Simulation summary

Task: estimate the r2SCAN+rVV10 result for the removal of one surface atom as SiCl4(g) on rearranged OH-bearing amorphous SiO<sub>2</sub> surface at an adsorbed HCl coverage of 5.5 nm⁻² (1.45 nm² cell) (remark: not checked against measurements; a rebuilt layer, which a real surface needn't reach; an upper bound; one patch of a glass that a learned potential made).
Answer: energy of removal at the most favourable site found, using surface ligands where any are needed 2.26 eV

Q: What does RPBE//r2SCAN+rVV10 give for the removal of one surface atom as CuBr(g) on Br/Cu(100) with 11.8 Br atoms nm⁻² adsorbed on the originally clean surface (1.01 nm² cell) (remark: not checked against measurements; a rebuilt layer, which a real surface needn't reach; an upper bound)?
A: The energy of removal at the most favourable site found, using surface ligands where any are needed is 1.57 eV.

Task: estimate the HSE06//r2SCAN+rVV10 result for the removal of one surface atom as AlF3(g) on fluorinated α-Al<sub>2</sub>O<sub>3</sub>(0001) (15.3 bridging F/nm²) after adsorption of 1.5 HF/nm² (1.37 nm² cell) (remark: not checked against measurements; a rebuilt layer, which a real surface needn't reach; an upper bound).
Answer: energy of removal at the most favourable site found, using surface ligands where any are needed 2.55 eV

Task: estimate the rev-vdW-DF2//r2SCAN+rVV10 result for the removal of one surface atom as SO(g) on monolayer MoS2, after adsorbing 2.9 O per nm² (1.40 nm² cell) (remark: not checked against measurements; an upper bound; this coverage is unstable against its neighbours, or a lower structure was missed).
Answer: energy of removal at the most favourable site found, using surface ligands where any are needed 3.56 eV

Task: estimate the RPBE//r2SCAN+rVV10 result for the removal of one surface atom as ZnCl2(g) on HCl/a-InGaZnO<sub>4</sub> (coverage 1.7 nm⁻², clean starting surface) (1.16 nm² cell) (remark: not checked against measurements; a rebuilt layer, which a real surface needn't reach; an upper bound; one patch of a glass that a learned potential made).
Answer: energy of removal at the most favourable site found, using surface ligands where any are needed 1.90 eV

Task: estimate the r2SCAN+rVV10 result for the removal of one surface atom as H2O(g) on HBr-adsorbed rutile TiO<sub>2</sub>(110) (surface density 5.2 HBr nm⁻², no preadsorbed species) (1.15 nm² cell) (remark: not checked against measurements; an upper bound; sensitive to the slab's thickness).
Answer: energy of removal at the most favourable site found, using surface ligands where any are needed 2.21 eV

Q: What does RPBE//r2SCAN+rVV10 give for the removal of one surface atom as SiH(g) on H-saturated Si(111) (one H bonded to each top Si atom) after 1.7 H per nm² has been adsorbed (1.15 nm² cell) (remark: not checked against measurements; a rebuilt layer, which a real surface needn't reach; an upper bound)?
A: The energy of removal at the most favourable site found, using surface ligands where any are needed is 6.11 eV.

Q: What does rev-vdW-DF2//r2SCAN+rVV10 give for the removal of one surface atom as GeF(g) on germanium (100) surface, initially bare with p(2×2) buckled dimers, after adsorption of 3.1 × 10¹⁴ HF molecules/cm² (1.28 nm² cell) (remark: not checked against measurements; an upper bound)?
A: The energy of removal at the most favourable site found, using surface ligands where any are needed is 4.19 eV.

Task: estimate the r2SCAN+rVV10 result for the removal of one surface atom as SiCl(g) on Si0.5Ge0.5(100)-(2×1), with one H on each dimer atom, after replacing 3.3 H per nm² by Cl (1.23 nm² cell) (remark: not checked against measurements; an upper bound; one random arrangement of the alloy).
Answer: energy of removal at the most favourable site found, using surface ligands where any are needed 5.77 eV

Q: What does RPBE//r2SCAN+rVV10 give for the removal of one surface atom as AlO(g) on O/Al(111) with 29.0 O atoms nm⁻² adsorbed on the originally clean surface (0.83 nm² cell) (remark: not checked against measurements; a rebuilt layer, which a real surface needn't reach; an upper bound)?
A: The energy of removal at the most favourable site found, using surface ligands where any are needed is 6.47 eV.

Q: What does r2SCAN+rVV10 give for the removal of one surface atom as ZnCl2(g) on initially bare wurtzite-structure ZnO(10-10) in which each of 3.0 O per nm² has been replaced by 2 Cl (1.34 nm² cell) (remark: not checked against measurements; a rebuilt layer, which a real surface needn't reach; an upper bound)?
A: The energy of removal at the most favourable site found, using surface ligands where any are needed is 2.80 eV.

Q: What does rev-vdW-DF2//r2SCAN+rVV10 give for the removal of one surface atom as HfCl4(g) on HCl/a-HfO<sub>2</sub> (coverage 7.5 nm⁻², clean starting surface) (1.20 nm² cell) (remark: not checked against measurements; a rebuilt layer, which a real surface needn't reach; an upper bound; one patch of a glass that a learned potential made)?
A: The energy of removal at the most favourable site found, using surface ligands where any are needed is 0.93 eV.